Simulation summary

Within the study of a defect (r2SCAN, against HSE06's band edges), P on the Si site (P_Si) in tetragonal silicon disulfide is found to have a mid-gap defect formation energy in the most favourable chemical-potential limit of 0.73 eV.
Interstitial Co in wurtzite ZnS (P63mc) was studied in the study of a defect (r2SCAN, against HSE06's band edges), where its mid-gap defect formation energy in the most favourable chemical-potential limit equals 2.09 eV and its interstitial E_f at E_F = E_g/2 (elemental chemical potential) equals 2.09 eV.
Bi on the Mg site (Bi_Mg) in B3 magnesium selenide was studied in the study of a defect (r2SCAN+rVV10, against HSE06's band edges), where its mid-gap defect formation energy in the most favourable chemical-potential limit equals 0.97 eV.
Within the study of a defect (r2SCAN, against HSE06's band edges), Ir on Rh's site in Sc3RhO6 (R-3) is found to have a mid-gap defect formation energy in the most favourable chemical-potential limit of 0.82 eV and a defect formation energy at mid-gap on the lowest-energy site under the most favorable growth conditions of 0.82 eV.
Within the study of a defect (r2SCAN, against HSE06's band edges, with one trapped carrier's self-interaction removed), Mg in an interstitial position (Mg_i) in trigonal ZrSn2O6 (P-31m, no. 162) is found to have a mid-gap defect formation energy in the most favourable chemical-potential limit of -0.92 eV and an interstitial E_f at E_F = E_g/2 (elemental chemical potential) of -4.10 eV.
Co in an interstitial position (Co_i) in tetragonal Cu2GaAlS4 (I-4, no. 82) was studied in the study of a defect (r2SCAN, against HSE06's band edges), where its mid-gap defect formation energy in the most favourable chemical-potential limit equals 2.37 eV and its interstitial E_f at E_F = E_g/2 (elemental chemical potential) equals 2.37 eV.
Interstitial F in monoclinic HfO2 (P21/c) was studied in the study of a defect (r2SCAN, against HSE06's band edges), where its mid-gap defect formation energy in the most favourable chemical-potential limit equals 1.15 eV and its interstitial E_f at E_F = E_g/2 (elemental chemical potential) equals -1.63 eV.
Within the study of a defect (r2SCAN+rVV10, against HSE06's band edges), Ag on the Zn site (Ag_Zn) in tetragonal CdZnTe2 (I-42d, no. 122) is found to have a mid-gap defect formation energy in the most favourable chemical-potential limit of 0.14 eV.
Within the study of a defect (r2SCAN+rVV10, against HSE06's band edges), H in an interstitial position (H_i) in tetragonal MgBeSn2As4 (I-4, no. 82) is found to have a mid-gap defect formation energy in the most favourable chemical-potential limit of 1.67 eV.
H in an interstitial position (H_i) in zhangpeishanite (barium fluoride chloride) was studied in the study of a defect (r2SCAN+rVV10, against HSE06's band edges), where its mid-gap defect formation energy in the most favourable chemical-potential limit equals 1.98 eV.
As on the Te site (As_Te) in cubic zinc telluride was studied in the study of a defect (r2SCAN, against HSE06's band edges), where its mid-gap defect formation energy in the most favourable chemical-potential limit equals -0.05 eV.
Within the study of a defect (r2SCAN, against HSE06's band edges), Ni on the Si site (Ni_Si) in orthorhombic Zn2SiO4 (zinc silicate) (Pbca, no. 61) is found to have a mid-gap defect formation energy in the most favourable chemical-potential limit of 2.55 eV.
Al in an interstitial position (Al_i) in rhombohedral Bi2GeS4 (R-3m, no. 166) was studied in the study of a defect (r2SCAN+rVV10, against HSE06's band edges), where its mid-gap defect formation energy in the most favourable chemical-potential limit equals -0.60 eV and its interstitial E_f at E_F = E_g/2 (elemental chemical potential) equals -2.89 eV.
Within the study of a defect (r2SCAN+rVV10, against HSE06's band edges), Se on the Ru site (Se_Ru) in cubic ruthenium(VIII) oxide is found to have a mid-gap defect formation energy in the most favourable chemical-potential limit of 2.38 eV.
Within the study of a defect (r2SCAN, against HSE06's band edges), Li in an interstitial position (Li_i) in tetragonal InAlP2 (P-4m2, no. 115) is found to have a mid-gap defect formation energy in the most favourable chemical-potential limit of 0.44 eV and an interstitial E_f at E_F = E_g/2 (elemental chemical potential) of -0.54 eV.
Interstitial Fe in zinc-blende InAs (F-43m) was studied in the study of a defect (r2SCAN+rVV10, against HSE06's band edges), where its mid-gap defect formation energy in the most favourable chemical-potential limit equals 1.55 eV and its interstitial E_f at E_F = E_g/2 (elemental chemical potential) equals 1.55 eV.
Cu in an interstitial position (Cu_i) in orthorhombic La4Ga6O15 (Ima2, no. 46) was studied in the study of a defect (r2SCAN, against HSE06's band edges), where its mid-gap defect formation energy in the most favourable chemical-potential limit equals 1.35 eV and its Cu_i formation energy (E_F at midgap, elemental Cu reference) equals 1.35 eV.
Sb on the Te site (Sb_Te) in trigonal Mg4CdTe5 (P3m1, no. 156) was studied in the study of a defect (r2SCAN+rVV10, against HSE06's band edges, with one trapped carrier's self-interaction removed), where its mid-gap defect formation energy in the most favourable chemical-potential limit equals 0.78 eV.
Interstitial O in Ge2As2Se5 (P-3m1) was studied in the study of a defect (r2SCAN+rVV10, against HSE06's band edges), where its mid-gap defect formation energy in the most favourable chemical-potential limit equals 1.17 eV and its interstitial E_f at E_F = E_g/2 (elemental chemical potential) equals -1.47 eV.
Within the study of a defect (r2SCAN, against HSE06's band edges, with one trapped carrier's self-interaction removed), Li on the Ga site (Li_Ga) in β-gallia (C2/m, no. 12) is found to have a mid-gap defect formation energy in the most favourable chemical-potential limit of 3.30 eV.
Within the study of a defect (r2SCAN+rVV10, against HSE06's band edges), O in an interstitial position (O_i) in monoclinic Ag2CdSnSe3S (Cm, no. 8) is found to have a mid-gap defect formation energy in the most favourable chemical-potential limit of 1.89 eV and an interstitial E_f at E_F = E_g/2 (elemental chemical potential) of -0.43 eV.
K in an interstitial position (K_i) in FeSi-type ruthenium monosilicide (P213, no. 198) was studied in the study of a defect (r2SCAN, against HSE06's band edges), where its mid-gap defect formation energy in the most favourable chemical-potential limit equals 11.40 eV.
Zn in an interstitial position (Zn_i) in monoclinic Ca2Hf3O8 (C2/m, no. 12) was studied in the study of a defect (r2SCAN, against HSE06's band edges), where its mid-gap defect formation energy in the most favourable chemical-potential limit equals 0.83 eV and its interstitial E_f at E_F = E_g/2 (elemental chemical potential) equals 0.83 eV.
Within the study of a defect (r2SCAN+rVV10, against HSE06's band edges), N in an interstitial position (N_i) in rhombohedral HgIn4As4Se (R3m, no. 160) is found to have a mid-gap defect formation energy in the most favourable chemical-potential limit of 3.61 eV and an interstitial E_f at E_F = E_g/2 (elemental chemical potential) of 2.58 eV.
Cl in an interstitial position (Cl_i) in orthorhombic CdBe2Se3 (Fdd2, no. 43) was studied in the study of a defect (r2SCAN, against HSE06's band edges, with one trapped carrier's self-interaction removed), where its mid-gap defect formation energy in the most favourable chemical-potential limit equals 2.62 eV and its interstitial E_f at E_F = E_g/2 (elemental chemical potential) equals 1.08 eV.
Within the study of a defect (r2SCAN+rVV10, against HSE06's band edges), Ni in an interstitial position (Ni_i) in cubic In7AlAs8 (F-43m, no. 216) is found to have a mid-gap defect formation energy in the most favourable chemical-potential limit of 1.73 eV and an interstitial E_f at E_F = E_g/2 (elemental chemical potential) of 1.35 eV.
Within the study of a defect (r2SCAN, against HSE06's band edges), Co in an interstitial position (Co_i) in rhombohedral Zn2Ga2O5 (R3m, no. 160) is found to have a mid-gap defect formation energy in the most favourable chemical-potential limit of 0.79 eV and an interstitial E_f at E_F = E_g/2 (elemental chemical potential) of 0.79 eV.
Within the study of a defect (r2SCAN, against HSE06's band edges), Ag on the Mg site (Ag_Mg) in rock salt magnesia is found to have a mid-gap defect formation energy in the most favourable chemical-potential limit of 1.91 eV.
S in an interstitial position (S_i) in cubic In3GaSb4 (P-43m, no. 215) was studied in the study of a defect (r2SCAN+rVV10, against HSE06's band edges), where its mid-gap defect formation energy in the most favourable chemical-potential limit equals 1.76 eV and its interstitial E_f at E_F = E_g/2 (elemental chemical potential) equals 0.63 eV.
Sb on the Te site (Sb_Te) in trigonal Zn5Te4Se (P3m1, no. 156) was studied in the study of a defect (r2SCAN+rVV10, against HSE06's band edges, with one trapped carrier's self-interaction removed), where its mid-gap defect formation energy in the most favourable chemical-potential limit equals 0.59 eV.
Within the study of a defect (r2SCAN, against HSE06's band edges), Na in an interstitial position (Na_i) in rhombohedral Sc3IrO6 (R-3, no. 148) is found to have a mid-gap defect formation energy in the most favourable chemical-potential limit of 3.53 eV and an interstitial E_f at E_F = E_g/2 (elemental chemical potential) of 1.43 eV.
Within the study of a defect (r2SCAN+rVV10, against HSE06's band edges), Cl in an interstitial position (Cl_i) in monoclinic Sn3WO6 (C2/c, no. 15) is found to have a mid-gap defect formation energy in the most favourable chemical-potential limit of 1.65 eV and an interstitial E_f at E_F = E_g/2 (elemental chemical potential) of -0.18 eV.